Hg7STe6 (I-4m2, #119), vanadium incorporated on the mercury sublattice (site 4 of 4), substituted fraction x = 1/14 by DFT-r2SCAN (remark: doubtful: the moment doesn't fit the electron count, so bands are partly filled on this k-mesh) => total spin moment m_s of the cell 2.778 μ_B, maximum spin magnetic moment on a single atom 2.491 μ_B
Pd-Cu-In-Sn compound Pd4Cu3InSn (Cm, #8) by DFT-r2SCAN => N(E) within ~0.4 eV of E_F 0.321 states/eV per atom, ΔH_mix relative to Pd4Cu3Sn2 (C2/m) and Pd4Cu3In2 (C2/m) -1.750 meV per atom
Ta4Nb3 (R-3m), (0001) surface, 6.6 Å film by r2SCAN+SOC => theoretical band-gap energy 0.00 eV
Nb8Ta3AlMo4 (Pm-3m) by DFT-r2SCAN (remark: doubtful) => ΔH_mix relative to Nb2AlMo (Fm-3m) and Nb2TaMo (Fm-3m) -21.70 meV per atom
Hf2Se5Te3Ti2 (Pm, #6), free-standing 2D crystal, 3 monolayers by DFT (LDA) (remark: doubtful) => workfunction 5.26 eV
Zr2AuZn (P4/mmm), neutral Zn vacancy, 32-atom cell by r2SCAN+SOC => N(E) within ~0.4 eV of E_F 0.948 states/eV per atom
Al3B2In3N8 (Cmm2, #35) by r2SCANh => theoretical maximum bandgap in the neighbourhood of the Fermi energy 2.231 eV, theoretical gap between the highest occupied and lowest unoccupied levels 2.231 eV
Ca-Pt-Zn compound Ca3PtZn8 (R-3m, #166) by DFT-PBEsol => N(E) within ~0.4 eV of E_F 0.422 states/eV per atom